Co1 O10 Si4 (space group P4/ncc, #130)
functional: r2SCAN+D3(BJ)
net magnetic moment: 0.20 μB per atom

L12 Fe3Ga, -0.75% uniaxial strain parallel to [111]
functional: r2SCAN+SOC
net magnetic moment: 1.80 μB per atom

Ni2 Pt5 (space group I4/mmm, #139), +0.5% uniaxial strain parallel to [110]
functional: GGA-PBEsol
net magnetic moment: 0.22 μB per atom

ZrMoNi2Ge4 (space group P4mm)
functional: GGA-PBEsol
net magnetic moment: 0.02 μB per atom

Ge2 Mn1 Se1 Te2 (space group Immm, #71)
functional: optB88-vdW
remark: not the ground state
net magnetic moment: 0.83 μB per atom

Al1 Gd3 O1 (space group P-4m2, #115), under 1.5 GPa pressure
functional: HSE
net magnetic moment: 0.00 μB per atom

manganese germanium nitride (MnGeN2) (space group R-3m, #166)
functional: MS2
remark: not the ground state
net magnetic moment: 0.00 μB per atom

Co2 Cu1 Pd2 (space group I4mm, #107)
functional: HSE
net magnetic moment: 0.85 μB per atom

matlockite-type gadolinium oxide chloride
functional: r²SCAN
net magnetic moment: 2.33 μB per atom

Ni2 Pd3 Pt4 (space group Immm, #71)
functional: MS0
net magnetic moment: 0.37 μB per atom

Fe3Al (space group I4/mmm), spins ferromagnetic
functional: GGA-PBEsol
net magnetic moment: 1.44 μB per atom
expt.: Fe3Al (Fm-3m): saturation moment per atom = 1.3 μB

Er1 Si1 Ti1 (space group P4/nmm, #129), ε_biax = +2.4% in the (110) plane
functional: HSEsol
net magnetic moment: 1.40 μB per atom

Fe1 O6 Pb2 Zr1 (space group Fm-3m, #225), in the TiFePb2O6 lattice
functional: TM
net magnetic moment: 0.20 μB per atom

CaCoSb2 (space group P4/nmm)
functional: GGA-PBEsol
net magnetic moment: 0.14 μB per atom

MnReIr8 (space group P4/m), spins up-up-down
functional: WC
net magnetic moment: 0.07 μB per atom

Ni3 Pd1 Pt4 (space group I4/mmm, #139), +1.5% biaxial strain in (110), no Poisson relaxation
functional: r²SCAN
net magnetic moment: 0.59 μB per atom